DFT results

| Compound | System | Method | Remark | Average length of the stretching bonds [Å] | Cartesian harmonic force constant k coupling the two atoms along their bond [eV/Å²] | Fraction of the band's vibrational character from the assigned motion [%] |
|---|---|---|---|---|---|---|
| hydroxylated α-cristobalite SiO₂(101) (single silanols, 4.9 OH/nm²) | band of the Si-O stretch of O bonded to Si and W (mixed with the W-O stretch of O bonded to Si and W; one mode per cell) at the reacting site after the step O-SiMe3* + WF6 → O-WF5* + SiMe3F (earlier: SiMe3(NMe2) binds at O-H and loses NMe2 as HNMe2), A_cell = 1.6 nm² | r2SCAN+rVV10 | the product may have lower forms | 1.660 | 16.5 | 48 |